Calculated properties

Sr3Zn3BiAs2H3 (R3); r2SCAN+SOC; formation energy: -0.8 eV per atom
Ba2AlSi3 (No. 44); HSE06 hybrid DFT (remark: doubtful: it includes the strain energy of another functional's geometry); formation energy: -0.3 eV per atom
In4PAsSb2 (No. 82); BEEF-vdW; formation energy: -0.1 eV per atom
Au4Cu2Ga (I4/mmm); r2SCAN meta-GGA; formation energy: -0.1 eV per atom
Ga7Sb5As2 (R3m); PET-MAD-S 1.6 (machine-learned potential); formation energy: -0.3 eV per atom
Na2AuCuTe2 (P-6m2); HSE06 hybrid DFT (remark: doubtful: it includes the strain energy of another functional's geometry); formation energy: -0.6 eV per atom
Pb3Ge2Si (No. 156); DFT-LDA; formation energy: 0.3 eV per atom
Hf3Si (No. 139); SevenNet-0 (machine-learned potential); formation energy: -0.2 eV per atom